formula  case  method  remark  result
an O vacancy with added 2 H near the interface of amorphous Al2O3 on amorphous InGaZnO4  1.2 Å into the amorphous Al2O3 from interface 1  r²SCAN  one site in one model; one charge is only metastable; the passivant doesn't stay bonded at the defect; includes a wider rearrangement of the stack; an unsure charge correction; its depth differs with its charge; the same calculation in HSE06 missed its lab check  thermodynamic charge-state transition energy (+4/+3) measured from the valence band top of amorphous InGaZnO$_{4}$ 2.40 eV; thermodynamic charge-state transition energy (+4/+2) measured from the valence band top of amorphous InGaZnO$_{4}$ 1.72 eV
near-interfacial V_O defect with one H atom added, a-SiO$_{2}$ on a-InGaZnO$_{4}$  1.3 Å into the amorphous InGaZnO4 from interface 1  HSE  one site in one model; a metastable level; the glass itself may hold the carrier; the passivant doesn't stay bonded at the defect; includes a wider rearrangement of the stack; this method missed its lab check  thermodynamic charge-state transition energy (+2/+1) measured from the valence band top of amorphous InGaZnO$_{4}$ 2.09 eV